Within a mean-field microkinetic model on rev-vdW-DF2 (worse than guessing on published processes), thermal ALD of NiSi on Ni/Si-terminated NiSi(010) (axes b < a < c) from NiCl2, then Si3H8 (doses: 10 Pa for 2 s then 100 Pa for 10 s, with 5 s purges) (remark: this model missed its lab check; growth may be false or begin too cold, as the functionals may put it too far downhill; growth from the precursor alone may be false; some by-products' volatility is assumed; saturation is unsure, as dense layers rebuild the surface; self-limited growth, off the film's composition; the amount may depend on the film's assumed reach; growth may be false, as a reactant would probably just condense) is found to have a net Ni growth per cycle (100 °C) of 20 atoms/nm², a net Si growth per cycle (100 °C) of 39 atoms/nm², a net Ni growth per cycle (200 °C) of 23 atoms/nm² and a net Si growth per cycle (200 °C) of 46 atoms/nm².

thermal atomic layer deposition of nickel on Ni(111) from nickel acetylacetonate (Ni(acac)2) and SiH(CH3)3 (doses: 10 Pa for 2 s then 100 Pa for 10 s, with 5 s purges, acac: acetylacetonate) was studied in a mean-field microkinetic model on RPBE//rev-vdW-DF2 (worse than guessing on published processes) (remark: this model missed its lab check; the model has no sink for the precursor's carbon, so any that stays limits growth; no growth of Ni, with solid C favoured; that may be false, as this functional puts deposition too far uphill), where its net Ni growth per cycle (100 °C) equals 0.00 atoms/nm², its net Ni growth per cycle (200 °C) equals 0.00 atoms/nm², its net Ni growth per cycle (300 °C) equals 0.00 atoms/nm² and its net Ni growth per cycle (400 °C) equals 0.00 atoms/nm².